Calculated properties

Task: estimate the r2SCAN+rVV10 result for Rb2AgInCl6 double perovskite (Fm-3m).
Answer: electron occupation of the 5p subshell per indium atom 1.4, electron occupation of the 3p subshell per chlorine atom 5.6 and occupied Cl 3p band centre relative to the VBM -2.43 eV